DFT results

Task: estimate the B2GP-PLYP-D3(BJ)//ωB97X-D3(BJ) result for the gas-phase dissociative ionization e⁻ + GeMeI3 → GeMeI2 + I⁺ + 2 e⁻ (remark: not checked against measurements).
Answer: 0 K thermochemical limit for the reaction 12.92 eV

Task: estimate the PBE0-D3(BJ)//ωB97X-D3(BJ) result for the gas-phase dissociative ionization e⁻ + Mn(MeCp)(CO)2 → Mn(MeCp)(CO) + CO⁺ + 2 e⁻ (remark: not checked against measurements; a ground state's spin is unsure).
Answer: 0 K thermochemical limit for the reaction 15.11 eV